Computed values

r²SCAN gives tetragonal CaAu$_{4}$Al$_{4}$ intermetallic (space group P4$_{2}$/nmc) a permittivity at 633 nm (ε1) of -11 and a permittivity at 633 nm (ε2) of 20.